{"compound": "Σ31 (651)[-111] symmetric tilt grain boundary in bcc Fe", "method": "r²SCAN", "remark": "r2SCAN probably overstates its magnetism; may depend on the cell's size", "r_max of interstitial sites (site centre to nearest nucleus) [Å]": 1.77}
{"compound": "the asymmetric 45.0° grain boundary (4 -4 1)/(-1 -14 10) (Σ99) in fcc Rh", "method": "r²SCAN", "r_max of the interstitial voids (to the nearest nucleus) [Å]": 2.16}
{"compound": "Σ3 (110)/(114) asymmetric tilt boundary with a [1-10] tilt axis in diamond-structured Ge", "method": "r²SCAN", "remark": "may depend on the cell's size", "r_max of interstitial sites (site centre to nearest nucleus) [Å]": 3.06}
{"compound": "the Σ67 (972)[-111] symmetric tilt grain boundary in bcc W", "method": "r²SCAN", "r_max of interstitial sites (site centre to nearest nucleus) [Å]": 2.15}
{"compound": "Σ15 (5-12)[11-2] symmetric tilt grain boundary in fcc Au", "method": "r²SCAN", "r_max of interstitial sites (site centre to nearest nucleus) [Å]": 2.36}
{"compound": "(41-51) twin interface in WC with the WC-type structure", "method": "r²SCAN", "r_max of interstitial sites (site centre to nearest nucleus) [Å]": 2.18}
{"compound": "asymmetric Σ3 (110)/(114) tilt boundary about [1-10] in face-centred cubic silver", "method": "r²SCAN", "r_max of interstitial sites (site centre to nearest nucleus) [Å]": 2.18}
{"compound": "Σ51 (117)[1-10] symmetric tilt coincidence site lattice boundary in fcc Al", "method": "r²SCAN", "r_max of interstitial sites (site centre to nearest nucleus) [Å]": 2.20}
{"compound": "Σ9 (552)/(-1-12)[1-10] asymmetric tilt grain boundary in CsCl-type NiAl", "method": "r²SCAN", "remark": "may depend on the cell's size", "r_max of interstitial sites (site centre to nearest nucleus) [Å]": 2.01}
{"compound": "asymmetric 21.8° grain boundary (1 -5 3)/(1 -17 5) (Σ21) in CsCl-type IrAl", "method": "r²SCAN", "r_max of the interstitial voids (to the nearest nucleus) [Å]": 2.43}
{"compound": "asymmetric 25° (-2 2 0 5)/(-1 1 0 1) grain boundary in hcp Ru", "method": "r²SCAN", "r_max of the interstitial voids (to the nearest nucleus) [Å]": 2.09}
{"compound": "(40-41) twin boundary of MoP in its WC-type structure", "method": "r²SCAN", "r_max of interstitial sites (site centre to nearest nucleus) [Å]": 2.39}
{"compound": "asymmetrical (-2 2 7)/(-5 5 3) tilt grain boundary formed by a 45.0° relative rotation around [110] in the CsCl-type phase of RuAl", "method": "r²SCAN", "remark": "a lower structure may exist", "r_max of the interstitial voids (to the nearest nucleus) [Å]": 2.14}
{"compound": "Σ53 (6-41)[11-2] symmetric tilt grain boundary in rock-salt TiN", "method": "r²SCAN", "r_max of interstitial sites (site centre to nearest nucleus) [Å]": 2.12}
{"compound": "Σ21 (4-21)[11-2] symmetric tilt grain boundary in rock-salt MgO", "method": "r²SCAN", "r_max of interstitial sites (site centre to nearest nucleus) [Å]": 2.45}
{"compound": "the (111) twin boundary in β-Ga2O3", "method": "r²SCAN", "r_max of interstitial sites (site centre to nearest nucleus) [Å]": 2.03}
{"compound": "asymmetric 50.1° grain boundary (2 -3 0)/(-2 8 -7) (Σ39) in fluorite NiSi2", "method": "r²SCAN", "remark": "a lower structure may exist; may depend on the cell's size", "r_max of the interstitial voids (to the nearest nucleus) [Å]": 2.54}
{"compound": "Σ41 (540)[001] symmetric tilt grain boundary in CsCl-type RhAl", "method": "r²SCAN", "remark": "a lower structure may exist", "r_max of interstitial sites (site centre to nearest nucleus) [Å]": 2.20}
{"compound": "the Σ9 (5 5 11)/(1 1 13)[1-10] asymmetric tilt grain boundary in diamond-cubic Si", "method": "r²SCAN", "remark": "a lower structure may exist", "r_max of interstitial sites (site centre to nearest nucleus) [Å]": 2.69}
{"compound": "Σ9 (114)[1-10] symmetric tilt grain boundary in bcc Ta", "method": "r²SCAN", "remark": "may depend on the cell's size", "r_max of interstitial sites (site centre to nearest nucleus) [Å]": 2.11}
{"compound": "asymmetric 34.3° tilt grain boundary about [110], (-6 6 5)/(1 -1 -3) in bcc Mo", "method": "r²SCAN", "r_max of the interstitial voids (to the nearest nucleus) [Å]": 2.20}
{"compound": "(101)[010] symmetric tilt GB in C11b-structured WSi2", "method": "r²SCAN", "r_max of interstitial sites (site centre to nearest nucleus) [Å]": 2.15}
{"compound": "the asymmetric 61.9° grain boundary (1 -5 5)/(-7 -1 1) (Σ17) in fluorite PtAl2", "method": "r²SCAN", "remark": "may depend on the cell's size", "r_max of the interstitial voids (to the nearest nucleus) [Å]": 2.56}
{"compound": "the (11-24)[1-100] symmetric tilt grain boundary in hcp Os", "method": "r²SCAN", "r_max of interstitial sites (site centre to nearest nucleus) [Å]": 2.24}
{"compound": "Σ57 (871)[-111] symmetric tilt grain boundary in fcc Cu", "method": "r²SCAN", "remark": "a lower structure may exist; may depend on the cell's size", "r_max of interstitial sites (site centre to nearest nucleus) [Å]": 1.93}
{"compound": "the antiphase boundary on (0 0 1) with displacement vector 1/2[1 -1 0] in L12 Al3Li", "method": "r²SCAN", "r_max of the interstitial voids (to the nearest nucleus) [Å]": 2.00}
{"compound": "the (212) twin boundary in C11b MoSi2", "method": "r²SCAN", "r_max of interstitial sites (site centre to nearest nucleus) [Å]": 2.10}
{"compound": "(31-43) twin boundary in hcp Re", "method": "r²SCAN", "r_max of interstitial sites (site centre to nearest nucleus) [Å]": 2.03}
{"compound": "[1-210](30-32) STGB of hcp Ti", "method": "r²SCAN", "remark": "r2SCAN puts another bulk phase lower; may depend on the cell's size", "r_max of interstitial sites (site centre to nearest nucleus) [Å]": 2.07}
{"compound": "(11-27) twin boundary of TaN in its WC-type structure", "method": "r²SCAN", "r_max of interstitial sites (site centre to nearest nucleus) [Å]": 2.07}
{"compound": "Σ = 29 [001] (730) symmetrical tilt boundary of f.c.c. iridium", "method": "r²SCAN", "r_max of interstitial sites (site centre to nearest nucleus) [Å]": 2.20}
{"compound": "Σ29 (423)[11-2] symmetric tilt grain boundary in fluorite CoSi2", "method": "r²SCAN", "remark": "may include another fault beside the boundary; a lower structure may exist", "r_max of interstitial sites (site centre to nearest nucleus) [Å]": 2.36}